We ran RPBE on C diffusion along the Σ11 (113)[1-10] symmetric tilt grain boundary in bcc Mo (remark: the same calculation in r2SCAN missed its lab check) and found that its E$_{seg}$ relative to the most stable bulk Mo site (negative = bound) is -2.78 eV.